Calculated properties

Within r2SCAN+U, tetragonal Ba2 F11 Ni2 Rb1 in I4/mmm, #139 is found to have an electron DOS mass mde of 7.9 m0, a conduction band effective density of states Nc at 300 K of 5.6e+20 per cm³, an energy difference from the first conduction band to the next with the same spin of 0.00 eV, a hole effective mass of 16 m0, a hole DOS mass mdh of 9.2 m0 and a Nv at 300 K of 7e+20 per cm³.
Sb8Se9S3 in P-1 was studied in r2SCAN+rVV10, where its electron DOS mass mde equals 1.1 m0, its conduction band effective density of states Nc at 300 K equals 2.9e+19 per cm³, its energy separation to the next conduction band equals 0.02 eV, its hole effective mass equals 1.2 m0, its hole DOS mass mdh equals 2.3 m0 and its Nv at 300 K equals 8.8e+19 per cm³.
CaCl2·4H2O in P21/c was studied in r2SCAN+rVV10, where its electron DOS mass mde equals 0.47 m0, its conduction band effective density of states Nc at 300 K equals 8.2e+18 per cm³, its energy separation to the next conduction band equals 1.87 eV, its hole effective mass equals 4.6 m0, its hole DOS mass mdh equals 7.3 m0 and its Nv at 300 K equals 4.9e+20 per cm³.
Tl2GeCl4 in I4/mmm was studied in r2SCAN+rVV10, where its electron DOS mass mde equals 1.4 m0, its conduction band effective density of states Nc at 300 K equals 4e+19 per cm³, its energy separation to the next conduction band equals 0.00 eV, its hole effective mass equals 0.18 m0, its hole DOS mass mdh equals 0.47 m0 and its Nv at 300 K equals 8.1e+18 per cm³.
C15H13BrCl2N2O3 in P-1 was studied in r2SCAN+rVV10, where its electron DOS mass mde equals 6.2 m0, its conduction band effective density of states Nc at 300 K equals 3.9e+20 per cm³, its energy separation to the next conduction band equals 0.06 eV, its hole effective mass equals 20 m0, its hole DOS mass mdh equals 10 m0 and its Nv at 300 K equals 7.9e+20 per cm³.
rhombohedral Ag3 Cl8 Na3 Zn1 in R-3m, #166 was studied in r²SCAN, where its electron DOS mass mde equals 0.39 m0, its conduction band effective density of states Nc at 300 K equals 6.1e+18 per cm³, its energy separation to the next conduction band equals 1.07 eV, its hole effective mass equals 3.8 m0, its hole DOS mass mdh equals 8.7 m0 and its Nv at 300 K equals 6.4e+20 per cm³.
hexagonal Na1 S1 Se1 Ta1 in P6_3mc, #186 was studied in r²SCAN, where its electron DOS mass mde equals 1.9 m0, its conduction band effective density of states Nc at 300 K equals 6.4e+19 per cm³, its energy separation to the next conduction band equals 0.69 eV, its hole effective mass equals 0.66 m0, its hole DOS mass mdh equals 0.68 m0 and its Nv at 300 K equals 1.4e+19 per cm³.
monoclinic F4 V1 in C2/m, #12 was studied in r2SCAN+U+rVV10, where its electron DOS mass mde equals 20 m0, its conduction band effective density of states Nc at 300 K equals 2.2e+21 per cm³, its energy difference from the first conduction band to the next with the same spin equals 0.00 eV, its ΔE from CBM to opposite-spin CBM equals 0.72 eV, its hole effective mass equals 8.3 m0 and its hole DOS mass mdh equals 19 m0.
Within r²SCAN, tetragonal Co1 Cu2 O2 S2 Sr2 in I4/mmm, #139 is found to have an electron DOS mass mde of 1.1 m0, a conduction band effective density of states Nc at 300 K of 3e+19 per cm³, an energy difference from the first conduction band to the next with the same spin of 0.40 eV, a hole effective mass of 2.0 m0, a hole DOS mass mdh of 5.6 m0 and a Nv at 300 K of 3.3e+20 per cm³.
Within r2SCAN+rVV10, trigonal Ag1 Cl6 Pb1 Rb1 in P312, #149 is found to have an electron DOS mass mde of 1.6 m0, a conduction band effective density of states Nc at 300 K of 4.9e+19 per cm³, an energy separation to the next conduction band of 4.01 eV, a hole effective mass of 16 m0, a hole DOS mass mdh of 17 m0 and a Nv at 300 K of 1.8e+21 per cm³.
Within r2SCAN+rVV10, orthorhombic Ag1 Ga1 S1 Te1 in I2_12_12_1, #24 is found to have an electron DOS mass mde of 0.14 m0, a conduction band effective density of states Nc at 300 K of 1.3e+18 per cm³, an energy separation to the next conduction band of 1.46 eV, a hole effective mass of 0.72 m0, a hole DOS mass mdh of 0.87 m0 and a Nv at 300 K of 2e+19 per cm³.
Within r²SCAN, monoclinic Ge1 Na1 S2 in P2/m, #10 is found to have an electron DOS mass mde of 0.41 m0, a conduction band effective density of states Nc at 300 K of 6.6e+18 per cm³, an energy separation to the next conduction band of 0.76 eV, a hole effective mass of 1.0 m0, a hole DOS mass mdh of 4.4 m0 and a Nv at 300 K of 2.3e+20 per cm³.